Calculated properties

PBE0-1/3 predicts that BAl2N3 (Cc) (+1% biaxial strain in the (100) plane) has a calculated E_gap of 5.6 eV.
DFT-HSE06 gives Ga5As2Sb3 (R-3m) (on the lattice of In5As2Sb3) a calculated E_gap of 0.0 eV.
HISS predicts that TiNbVBi (I4/mmm) (+1% biaxial strain in the (100) plane) has a lowest ω_opt(Γ) (< 0 if imaginary) of 52.64 cm^-1.
DFT-PBEsol predicts that FeMnO3 (R-3) (remark: without LO-TO splitting) has a highest Γ-point phonon frequency of 609 cm^-1.
DFT-HSE06 gives CaRhF6 (R-3) (remark: doubtful: it relaxed to a cell whose proportions differ from the given one's by over 8%) a volume per atom of 16 Å³/atom.
PET-MAD-S 1.6 (machine-learned potential) predicts that W2RuPt (P4/mmm) has a bulk modulus B0 of 296 GPa.
PBEsol+DMFT gives YNi2Ge2 (I4/mmm) a maximum long-time d-shell magnetic moment in the paramagnetic phase of 0.092 μ_B, a largest equal-time local magnetic moment of any d shell of 0.987 μ_B and a ratio of the quasiparticle effective mass to the band mass of 1.224.
DFT-PBEsol gives LaTaSi (P4/nmm) (remark: without LO-TO splitting) a highest Γ-point phonon frequency of 325 cm^-1.
HSE06+D3(BJ) predicts that Zr3S3Se2Te (Cm) (remark: doubtful: it includes the strain energy of another functional's geometry) has a formation energy per atom of -1.6 eV/atom.
DFT-r2SCAN predicts that WPt3In2 (P4/mmm) (on the lattice of WNi3In2) has a DOS within ~0.2 eV of EF of 0.489 states/eV per atom.
DFT-HSE06 gives K2NaInBr4 (P2/m) (remark: without LO-TO splitting) a highest Γ-point phonon frequency of 140 cm^-1.
DFT-HSE06 gives In2S3 (C2/m) a calculated E_gap of 1.8 eV. In experiments on In2S3 (β, I41/amd), the band gap is 2.1 eV (indirect).
DFT-HSE06 predicts that Ta2NbSiC4 (P3m1) has a calculated E_gap of 0.0 eV.
PET-OMAD-S (machine-learned potential) predicts that V4GaC2P (P-6m2) (remark: without LO-TO splitting) has a highest Γ-point phonon frequency of 690 cm^-1.
DFT-r2SCAN gives gallium nitride (-1.2% uniaxial strain along [1-100]) an E(ε) − E(0) of 1.570 meV atom⁻¹ and a uniaxial stress σ (positive in tension) of -3.629 GPa.
PET-OMAD-S (machine-learned potential) gives ScZr3C (Pm-3m) an aggregate compressional wave velocity VP of 5.757 km s⁻¹, a polycrystalline shear wave velocity of 3.171 km s⁻¹ and an elastic Debye temperature θD of 393.0 K.